Calculations on interstitial hydrogen neighboring aluminum-site zirconium in wurtzite AlN in No. 186 (charge +1, spin 1/2, about Cs symmetry, nucleus: H with 2 Al at 2.01 Å, 4 N at 2.04 to 2.29 Å and 1 Zr at 2.09 Å, part of the defect and with the most spin) with HSE (remark: this charge is never the stable one) yield a weakest principal component of the ¹H hyperfine interaction of 1025 MHz, a ¹H hyperfine parameter A_2 (principal values ordered by magnitude) of 1025 MHz and a largest-magnitude principal value of the ¹H hyperfine tensor of 1037 MHz.
With LDA on r²SCAN+rVV10 geometries, we obtain for FE Hf₀.₅Zr₀.₅O₂(111) (Pca2_1) between (111)-oriented rhodium plates with no voltage across them (6 cation planes thick, ordered alloy, fcc Rh strained to fit the film, abrupt single-domain model, polarization counted from cubic fluorite, with 1/2 O added for each outermost cation at its top interface, at the top electrode) (remark: the same calculation in r2SCAN+rVV10 missed its lab check; includes any change in the interface's bonding) an n-type Schottky barrier for P away from the electrode relative to P toward it of -0.18 eV.
Calculations on Pca2₁ Hf₀.₇₅Zr₀.₂₅O₂ with 6.25% Sc on cation sites, compensated by vacancies on 1.56% of O sites (fully relaxed, one Hf₂₃Zr₇Sc₂O₆₃ SQS, lowest unconstrained polarization switching pathway found for 32 f.u.) with HSE06 on r²SCAN+rVV10 geometries (remark: not checked against measurements) yield an activation barrier for ferroelectric switching of 60.6 meV per formula unit.
With CCSD(T)//ωB97X-D3(BJ), we obtain for the gas-phase ion-pair formation e⁻ + HfMe(NMe2) → HfMe⁻ + NMe2⁺ (rearranged) + e⁻ (remark: not checked against measurements; the spin-orbit correction may lower a closed shell slightly too much) a thermodynamic threshold (T = 0 K) of 9.72 eV.
Calculations on hydrogen interstitial close to the amorphous La₂O₃/amorphous HfO₂ interface (5.2 Å from interface 1 in a-HfO₂, bonded to 1 O for q = +1 and to 3 Hf for q = -1, E_F at the VBM of a-La₂O₃, relative to H₂ molecules) with HSE (remark: one site in one model; the H stays a proton, with its electrons on the stack's own atoms; not checked against measurements) yield a ΔE_f, charge state 0 of 2.56 eV.
Calculations on N on O's site in HfO2 in Pca21 (charge +2, at a 3-fold site of O, C1 symmetry) with PBEsol at r²SCAN's lattice yield a length of the defect's N-O bond of 1.394 Å.
Calculations on the reaction Zn-O + HF → Zn-F + H-O of one molecule with one Zn-O bond in amorphous Zn2SiO4 (at one 2.05 Å bond picked as typical, with the attacked Zn bonded to 4 O, and the leaving O to 1 Si and 2 Zn at angles of 104° and 116° to the bond) with r²SCAN on r²SCAN+rVV10 geometries (remark: the same calculation in r2SCAN+rVV10 missed its lab check on reaction energies; a learned potential made the glass; other bonds change too; the search is unsure in glasses with a metal) yield a ΔE_r with respect to the isolated gas molecule and the empty glass host (exothermic if < 0) of 0.86 eV.
With TASK, we obtain for V_O defect in the interface region of SiO₂ on Ge(001) (within a-SiO₂, 2.8 Å beyond interface 2, first shell of 2 Si) (remark: one site in one model; not converged with the cell's size; the same calculation in HSE06 missed its lab check) an effective correlation energy U_eff at charge state +1 of -1.40 eV.
Calculations on an isolated slab with 6 metal-atom layers built from bulk ferroelectric Pca21 HfO₂ in the (111) orientation (polar axis c, 1 × (OH⁻ on +P face, H⁺ on −P face) per 45 Å² cell, 2 Al on Hf sites and 1 O vacancy per cell, dopants in the outermost cation plane on the negative side) with r²SCAN+rVV10 (remark: not checked against measurements; includes a lasting rearrangement of the host; sensitive to the arrangement of H) yield a ΔE_vac(doped) − ΔE_vac(undoped) with ΔE_vac taken as positive minus negative polar face of -0.94 eV.
With transition-state theory on PBEsol, we obtain for one Ag adatom on strained Rh(111) (ε_xx = ε_yy = +3%) (remark: not checked against measurements) a single-path hopping rate in the most favorable direction at 25 °C of 2.7e+10 s⁻¹ and a single-path hopping rate in the most favorable direction at 100 °C of 5.9e+10 s⁻¹.
Calculations on Zn2SnO4 (P4122) with Ga on 12.5% of the Zn sites (3.1×10²¹ cm⁻³) (periodic array of neutral dopants, site beside 6 O, at the undoped r2SCAN lattice, site symmetry 2, no spin-orbit coupling) with HSE06 on r²SCAN geometries (remark: not checked against measurements; another form is close in energy, and other methods may prefer it) yield an E_F relative to the CB edge (undoped host, equal number of excess electrons, jellium countercharge) of 2.056 eV.
Calculations on zirconium-site germanium neighboring zirconium-site gallium in monoclinic ZrO₂ in No. 14 (lowest-energy configuration for each charge state) with HSE (remark: its two charges lie on unlike sites or axes; not checked against measurements) yield an E(1−/3−) - E_VBM of 3.98 eV, a pressure coefficient of the energy separation from the VBM up to the (-1/-3) level of 36 meV/GPa and a pressure dependence of the (-1/-3) level depth below E_C, d(E_C − E_T)/dP of -39 meV/GPa.